DFT results

Within HSE06 hybrid DFT, SnGe$_2$O$_6$ [C2/c, no. 15] is found to have a calculated bandgap energy of 4.00 eV.

Within HSE06 hybrid DFT, YScP$_2$O$_8$ [I$\bar{4}$m2, no. 119] is found to have a calculated bandgap energy of 6.43 eV.